First-principles data

## Co11CaO16 in #115
DFT-r2SCAN results
maximum local spin moment: 2.570 Bohr magnetons

## Cs4SbFeO5 in Cm
PBE+U results
maximum local spin moment: 4.090 Bohr magnetons

## AlAuEu in #62
PBE+U results
maximum local spin moment: 6.740 Bohr magnetons

## Li2Ni3Si in P4332
DFT-PBE results
maximum local spin moment: 0.000 Bohr magnetons